{"compound": "LiRh2SbO6", "space_group": "P312", "method": "PBE", "density ρ [g cm⁻³]": 5.52, "energy relative to competing phases [meV/atom]": 45, "cohesive energy (E_coh) [eV/atom]": 4.59}
{"compound": "LuF3", "space_group": "R-3", "method": "HSE06+D3", "net spin moment [μB per atom]": 0.00}
{"compound": "half-Heusler LiZnN", "method": "diffusion Monte Carlo on cohesion (with LDA's fixed nodes, against r²SCAN)", "DMC correction to E_coh [eV/atom]": 0.00}
{"compound": "LiSiB", "space_group": "Pnma", "method": "a learned potential, on a structure that the potential relaxed and DFT didn't", "MLIP-relaxed volume (no DFT relaxation) [Å³/atom]": 10.73, "E_f (MLIP energy and geometry, not DFT-relaxed) [eV/atom]": -0.080, "machine-learned force field energy above the hull of competing phases (MLFF-optimised geometry, not optimised by DFT) [meV/atom]": 128}
{"compound": "RbTl3Br2Cl2", "space_group": "R-3m", "system": "gap: HSE06, wavelength: 589, thickness: 500", "method": "r²SCAN+rVV10 with independent particles and HSE06's gap", "electronic contribution to the relative permittivity at the independent-particle level": 4.62}
{"compound": "BiMgS2Cl", "space_group": "Pnma", "method": "r²SCAN+rVV10", "formation enthalpy [eV/atom]": -1.25}
{"compound": "VMnSb", "space_group": "P4/nmm", "method": "r2SCAN", "density ρ [g cm⁻³]": 6.92, "energy relative to competing phases [meV/atom]": -17, "cohesive energy (E_coh) [eV/atom]": 3.75, "D(EF) [per eV per atom]": 0.28}
{"compound": "TlWF6", "space_group": "R-3m", "method": "r2SCAN", "V/N [Å³/atom]": 16.7}